crystal, symmetry, case, functional, remark, result
L12 TiCo3, -, -, DFT-r2SCAN, doubtful, electronic density of states near the Fermi level (within about 0.2 eV) 0.817 states/eV per atom; mean Fermi velocity ⟨v_F⟩ 2.819 10⁵ m/s; spin polarization P close to the Fermi level -92.64 %; maximum local spin moment 1.286 Bohr magnetons
BaNiGe3, "I4mm, No. 107", -, DFT-PBEsol, -, electronic density of states near the Fermi level (within about 0.2 eV) 0.352 states/eV per atom
PdIr2Si2, "P-3m1, No. 164", -, optB88-vdW, -, electronic density of states near the Fermi level (within about 0.2 eV) 0.558 states/eV per atom
BaPtIrGe2, "I-4m2, No. 119", -, LAK, -, electronic density of states near the Fermi level (within about 0.2 eV) 0.380 states/eV per atom
TaVGe, "Imma, No. 74", uniaxially strained by -2.4% along [100], DFT-HSE06, -, electronic density of states near the Fermi level (within about 0.2 eV) 0.416 states/eV per atom; E_strain 8.758 meV per atom; tension-positive uniaxial stress -7.561 GPa
Rh4NiCu5, "P3m1, No. 156", fixed Co4NiCu5 cell, HISS, -, electronic density of states near the Fermi level (within about 0.2 eV) 0.309 states/eV per atom; spin polarization P close to the Fermi level -9.14 %; maximum local spin moment 1.110 Bohr magnetons
Ta2Co, "I4/mcm, No. 140", under biaxial strain of -2% in the (110) plane, TM, "doubtful: the average over energy may be far from the value at the Fermi level itself, and can even change the other way", electronic density of states near the Fermi level (within about 0.2 eV) 0.843 states/eV per atom
VCoSi, P-62m, -, OFR2, -, electronic density of states near the Fermi level (within about 0.2 eV) 0.852 states/eV per atom; spin polarization P close to the Fermi level 19.76 %; maximum local spin moment 0.585 Bohr magnetons
CuAg6Sb2, P-62m, -, DFT (LDA), doubtful, electronic density of states near the Fermi level (within about 0.2 eV) 0.338 states/eV per atom
WVTe4, "Cmm2, No. 35", -, vdW-DF, -, electronic density of states near the Fermi level (within about 0.2 eV) 0.645 states/eV per atom
Hf5C4O, R-3m, -, HSE12, -, electronic density of states near the Fermi level (within about 0.2 eV) 0.223 states/eV per atom
MnFeCoPt, "I-4m2, No. 119", -, TM, not the ground state, electronic density of states near the Fermi level (within about 0.2 eV) 1.099 states/eV per atom; mean Fermi velocity ⟨v_F⟩ 2.728 10⁵ m/s; spin polarization P close to the Fermi level 20.34 %; maximum local spin moment 2.341 Bohr magnetons
Fe7Ru, "Fm-3m, No. 225", -, rVV10, -, electronic density of states near the Fermi level (within about 0.2 eV) 1.650 states/eV per atom; spin polarization P close to the Fermi level -26.01 %; maximum local spin moment 2.618 Bohr magnetons
BaPdSiGe2, "I4mm, No. 107", under biaxial strain of +0.75% in the (001) plane, WC, -, electronic density of states near the Fermi level (within about 0.2 eV) 0.387 states/eV per atom
Ti4InCN2, P-6m2, -, AM05, -, electronic density of states near the Fermi level (within about 0.2 eV) 0.466 states/eV per atom
Mo3PtB4, "Pmmm, No. 47", uniaxially strained by +1.5% along [100], DFT-PBEsol, -, electronic density of states near the Fermi level (within about 0.2 eV) 0.478 states/eV per atom; E_strain 1.901 meV per atom; tension-positive uniaxial stress 4.258 GPa
V2Al, Cmcm, -, DFT-r2SCAN, -, electronic density of states near the Fermi level (within about 0.2 eV) 0.812 states/eV per atom; VRH shear modulus G 70.60 GPa; Hill-averaged Young's modulus 185.6 GPa; E − E(I4/mmm) 27.35 meV per atom; ν (Hill average) 0.314; polycrystalline longitudinal sound velocity 7.110 km/s
Lu4FeZn3, P4/mmm, on the lattice of Sc4FeZn3, DFT-HSE06, -, electronic density of states near the Fermi level (within about 0.2 eV) 0.518 states/eV per atom
Ta2WSiC4, "P3m1, No. 156", under biaxial strain of +0.75% in the (0001) plane, DFT-PBEsol, -, electronic density of states near the Fermi level (within about 0.2 eV) 0.492 states/eV per atom; E_strain 1.130 meV per atom; mean in-plane stress σ_∥ (positive = tensile) 2.251 GPa
sulfur, "I4/mmm, No. 139", under an applied pressure of 2 GPa, DFT (LDA), -, electronic density of states near the Fermi level (within about 0.2 eV) 0.311 states/eV per atom; mean Fermi velocity ⟨v_F⟩ 9.153 10⁵ m/s
TiCu2Al, "Fm-3m, No. 225", under biaxial strain of +2.4% in the (111) plane, SCAN, -, electronic density of states near the Fermi level (within about 0.2 eV) 0.412 states/eV per atom; mean Fermi velocity ⟨v_F⟩ 5.231 10⁵ m/s
HfZr3N4, "C2/m, No. 12", uniaxially strained by +0.75% along [100], vdW-DF2, -, electronic density of states near the Fermi level (within about 0.2 eV) 0.356 states/eV per atom; E_strain 0.598 meV per atom; tension-positive uniaxial stress 2.094 GPa
VRuPd2, P4/mmm, on the lattice of VRuCo2, DFT-PBEsol, -, electronic density of states near the Fermi level (within about 0.2 eV) 0.711 states/eV per atom; mean Fermi velocity ⟨v_F⟩ 3.722 10⁵ m/s; VRH shear modulus G 235.8 GPa; Hill-averaged Young's modulus 622.2 GPa; elastic tensor component C11 758.2 GPa; elastic tensor component C12 462.2 GPa
HfNiGa2, Cmcm, -, DFT-HSE06, -, electronic density of states near the Fermi level (within about 0.2 eV) 0.320 states/eV per atom